Calculated properties

At the DFT-PBEsol level, neutral H at an interstitial site in RbKI2O6 (space group Pm, #6) (30-atom cell) shows a total spin magnetic moment of the cell of 1 μ_B.
At the BLYP+U level, Br substituting for Cl in Cs2NaUCl6 (space group Fm-3m) (1 in 18) shows a total spin magnetic moment of the cell of 9 μ_B and a maximum site-projected spin moment of 2.983 μ_B.
According to GAM, Cd replacing In in InGa2AlAs4 (space group Pmm2, #25) (1 in 4) (remark: doubtful) has a total spin magnetic moment of the cell of 0.332 μ_B and a maximum site-projected spin moment of 0.037 μ_B.
According to HISS, Ti replacing Y in YAg2Si2 (space group I4/mmm, #139) (1 in 5) (remark: doubtful) has a total spin magnetic moment of the cell of 1.228 μ_B.
At the DFT (r2SCAN) level, Ag replacing Pd in K2PdF6 (space group P-3m1, #164) (1 in 6) shows a total spin magnetic moment of the cell of 1 μ_B and a maximum site-projected spin moment of 0.465 μ_B.
At the DFT (r2SCAN) level, P replacing O (2-fold site) in Ca2Sb2O7 (space group Imma, #74) (1 in 28) shows a total spin magnetic moment of the cell of 1 μ_B and a maximum site-projected spin moment of 0.478 μ_B.
According to DFT (r2SCAN), the neutral Co self-interstitial in CoPtF6 (space group P-31c, #163) (48-atom cell) has a total spin magnetic moment of the cell of 19 μ_B and a maximum site-projected spin moment of 2.694 μ_B.
According to r²SCAN+D3(BJ), neutral Li at an interstitial site in Sr4P2ClBr (space group P2/m, #10) (32-atom cell) (remark: doubtful) has a total spin magnetic moment of the cell of 0.250 μ_B and a maximum site-projected spin moment of 0.009 μ_B.
At the DFT-PBEsol level, Hg substituting for Zn (8-fold site) in Sc5CoZn4 (space group P4/mmm) (1 in 16) (remark: doubtful: two programs disagree under PBEsol) shows a total spin magnetic moment of the cell of 1.341 μ_B and a maximum site-projected spin moment of 0.656 μ_B.
According to PBEsol+U, Hf replacing vanadium in Cu3V2O8 (space group P-1, #2) (1 in 4) (remark: doubtful: the moment doesn't fit the electron count, so bands are partly filled on this k-mesh) has a total spin magnetic moment of the cell of 4.066 μ_B and a maximum site-projected spin moment of 0.694 μ_B.
At the HISS level, a neutral Se vacancy (next to 2 Hf and 1 V) in a sheet of HfTiV2Se8 (36-atom cell) (remark: doubtful) shows a total spin magnetic moment of the cell of 8.898 μ_B.
According to DFT-PBEsol, Mg replacing Si (6-fold site) in gamma-Si3N4 (space group Fd-3m, #227) (16.7% Mg) (remark: doubtful: the moment doesn't fit the electron count, so bands are partly filled on this k-mesh) has a total spin magnetic moment of the cell of 1.547 μ_B and a maximum site-projected spin moment of 0.200 μ_B.